Calculated properties

Within PET-MAD (a learned potential), Ge migration along Si³⁺-O-Si⁴⁺ at the Si(111)/SiO₂ interface under -5.0% strain (model A, across site 3, Si-O-Si angle 124°) is found to have a formation energy relative to the atom in crystalline Si of 4.73 eV and an energy change in the hop of 0.640 eV.
the Ge(Si2+ site)-O-C(Si3+ site) migration pathway of boron in Si(001)/SiO₂ interface structure B (strain -1.2%, across #19, Si-O-Si = 148 deg) was studied in PET-MAD (a learned potential), where its formation energy relative to the atom in crystalline Si equals 1.70 eV and its energy change in the hop equals -0.923 eV.